According to r²SCAN+U, YCuCdAs2 in P3m1, No. 156 has a net magnetic moment μ of 0.00 μB/atom. According to r²SCAN, Ta3V5Ru16ZnSi7 in I-4m2, No. 119 has a net magnetic moment μ of 0.00 μB/atom. At the r²SCAN level, CdFe2Te4 in I-4, No. 82 shows a net magnetic moment μ of 0.00 μB/atom. According to rev-vdW-DF2, LuOCl in P4/nmm, No. 129 has a net magnetic moment μ of 0.00 μB/atom. At the r²SCAN+rVV10 level, WRh3As5 in C2/m, No. 12 shows a net magnetic moment μ of 0.00 μB/atom. At the r²SCAN level, CaBi2ZrS6 in P2_1/m, No. 11 shows a net magnetic moment μ of 0.00 μB/atom. According to r²SCAN+U, DyNiPtO4 in P-1 (remark: 4f moments left out; the magnetic order is undecided) has a net magnetic moment μ of 0.08 μB/atom. At the r²SCAN level, InGe3N3 in C2/c shows a net magnetic moment μ of 0.00 μB/atom. At the SCAN level, Be2NH in R-3m, No. 166 shows a net magnetic moment μ of 0.00 μB/atom. At the r²SCAN level, SrHfSnS5 in P2_12_12_1, No. 19 shows a net magnetic moment μ of 0.00 μB/atom. At the r²SCAN+U level, KCr3O8 in P2_1/c, No. 14 shows a net magnetic moment μ of 0.00 μB/atom. At the r²SCAN+rVV10 level, ScSbF6 in Pc, No. 7 shows a net magnetic moment μ of 0.00 μB/atom.